DFT results

Ba6Co2NiGe3 (Cm) by PBEsol -> D_calc 5.005 g/cm^3, ⟨dNN⟩ 2.823 angstrom, unit cell dimension a 7.318 angstrom, unit-cell edge length b 12.68 angstrom, lattice parameter c 9.056 angstrom, cell angle beta (conventional cell) 105.8 deg
W2O3 (P63/mmc) by rVV10 -> D_calc 11.81 g/cm^3, ⟨dNN⟩ 2.130 angstrom, unit cell dimension a 2.828 angstrom, lattice parameter c 16.88 angstrom, average distance from the O site to the atoms in its nearest-neighbour shell 2.217 angstrom
hexagonal CaAuSi (No. 187) by r²SCAN -> D_calc 6.862 g/cm^3, ⟨dNN⟩ 2.722 angstrom, unit cell dimension a 4.311 angstrom, lattice parameter c 3.986 angstrom, avg. NN distance at the Ca site (12 neighbors) 3.189 angstrom
α-CaF2, +3% biaxial strain in the (110) plane by r²SCAN -> D_calc 3.113 g/cm^3, ⟨dNN⟩ 2.352 angstrom, shortest bond length from Ca to its first coordination sphere 2.352 angstrom, longest Ca–X distance (X = first-shell neighbor) 2.416 angstrom, out-of-plane strain normal to (110) -2.426 %; vs observed: unstrained CaF2 (CaF2 type, Fm-3m): density = 3.18 g/cm³
tetragonal Sc6Co2Ni3Pt (No. 107) by PBEsol -> D_calc 6.821 g/cm^3, ⟨dNN⟩ 2.694 angstrom, unit cell dimension a 4.419 angstrom, lattice parameter c 18.91 angstrom, average distance from Ni to its 8 nearest neighbors 2.722 angstrom, average distance from Pt to its 8 nearest neighbors 2.755 angstrom
CsK2YNb2O8 (P-3m1) by r²SCAN -> D_calc 3.948 g/cm^3, ⟨dNN⟩ 2.070 angstrom, unit cell dimension a 6.170 angstrom, lattice parameter c 7.831 angstrom, mean shortest distance from K to any other atom 2.580 angstrom, mean shortest distance from Cs to any other atom 3.167 angstrom
PbGeO4 (I-4m2) by r²SCAN -> D_calc 7.269 g/cm^3, ⟨dNN⟩ 1.933 angstrom, unit cell dimension a 3.949 angstrom, lattice parameter c 10.07 angstrom, avg. NN distance at the Pb site (6 neighbors) 2.130 angstrom
orthorhombic Y2Sc2As3S (No. 65) by r²SCAN -> D_calc 4.931 g/cm^3, ⟨dNN⟩ 2.764 angstrom, unit cell dimension a 7.974 angstrom, unit-cell edge length b 11.12 angstrom, lattice parameter c 3.985 angstrom, average distance from Sc to its 6 nearest neighbors 2.806 angstrom
monoclinic Y2InSc3O6 (No. 12) by r²SCAN -> D_calc 4.463 g/cm^3, ⟨dNN⟩ 2.086 angstrom, unit cell dimension a 6.063 angstrom, unit-cell edge length b 10.49 angstrom, lattice parameter c 6.448 angstrom, cell angle beta (conventional cell) 108.3 deg
Ca3Ag2Zn2P4 (P-3m1) by r²SCAN -> D_calc 4.404 g/cm^3, ⟨dNN⟩ 2.610 angstrom, unit cell dimension a 4.213 angstrom, lattice parameter c 14.49 angstrom, avg. NN distance at the Ag site (3 neighbors) 2.433 angstrom
MgPbSn2S3Se (Pm) by PBEsol -> D_calc 5.618 g/cm^3, ⟨dNN⟩ 2.734 angstrom, unit cell dimension a 6.988 angstrom, unit-cell edge length b 4.051 angstrom, lattice parameter c 7.092 angstrom, cell angle beta (conventional cell) 108.5 deg
tetragonal HfSnO4 (No. 141) by r²SCAN -> D_calc 7.744 g/cm^3, ⟨dNN⟩ 1.962 angstrom, unit cell dimension a 6.735 angstrom, lattice parameter c 6.829 angstrom, average distance from Sn to its 4 nearest neighbors 1.937 angstrom